Simulation summary

MoNb$_{3}$S$_{8}$ (R3m, No. 160), (0001)-plane biaxial strain: -1.5%; r2SCAN+D3(BJ); lowest optical phonon at the zone centre (negative if imaginary) 93.29 cm⁻¹
ordered Hg$_{0.8}$Zn$_{0.2}$Se$_{0.4}$Te$_{0.6}$ (Imm2, No. 44), shear strain of +1.5% between the [001] and [010] directions; DFT (PBEsol); lowest optical phonon at the zone centre (negative if imaginary) 14.72 cm⁻¹